{"compound": "gas-phase dissociative ionization e⁻ + Hf(OMe)3(OSiMe3) → Hf(OMe)2(OSiMe3) + OCH3⁺ (rearranged) + 2 e⁻", "method": "ωB97M-V//ωB97X-D3(BJ)", "remark": "not checked against measurements", "thermochemical threshold energy at 0 K [eV]": 12.31}
{"compound": "reaction SiCl* + H* → HCl* + Si* on Si-terminated tetragonal WSi2(112) precovered with 14.5 O per nm²", "system": "1.24 nm² cell", "method": "rev-vdW-DF2", "remark": "the layer has a lower arrangement that the search missed; the barrier may be too high, as the path starts above the reactants' lowest state; the surface itself rearranges; the layer rearranges into a higher form than its reference, and a lower one may exist; may include a further rebuilding of the surface", "Si-Cl distance in the transition state (breaking bond) [Å]": 2.81, "Cl-H distance in the transition state (forming bond) [Å]": 1.49, "magnitude of the transition state's imaginary frequency (rigid slab) [cm-1]": 266, "net Bader charge on the adsorbate in the transition state [e]": 0.03, "zero-point correction to the forward barrier [eV]": -0.08}
{"compound": "elementary step MoOF4* + * → MoOF3* + F* on Mo(321)", "method": "rev-vdW-DF2", "remark": "this method missed its lab check; it probably has a faster way to split; no saddle, as the path falls straight to the products; further bonds break past the saddle", "energy of the proposed path's top above the adsorbed reactant [eV]": 0.02, "energy of the proposed path's top relative to the gas-phase reactant [eV]": -4.39}
{"compound": "reaction Al(CH3CH(CH2)CH3)2* → Al(CH3CH(CH2)CH3)* + CH3CH(CH2)CH3* on Al-terminated Ni2Al3(10-11)", "method": "harmonic transition-state theory on rev-vdW-DF2", "remark": "this method missed its lab check on barriers; the saddle has no imaginary mode on a rigid slab", "log10 of the forward rate constant in s⁻¹ (200 °C)": 11.0, "log10 of the forward rate constant in s⁻¹ (300 °C)": 11.2, "log10 of the forward rate constant in s⁻¹ (400 °C)": 11.4, "log10 of the backward rate constant in s⁻¹ (300 °C, per site at unit coverages)": 5.5}